ordered Ta0.5Nb0.5Ni (Imma, no. 74); MACE-MPA-0 (machine-learned potential); bulk modulus 152 GPa
HfZr2Ga2 (P4/mbm, no. 127); HSE06; bulk modulus 121 GPa